Computed values

formula, space group, case, theory, energy of formation [eV per atom]
KBiHf₂O₆, Amm2, initial space group Cm, MACE-MPA-0 (machine-learned potential), -2.85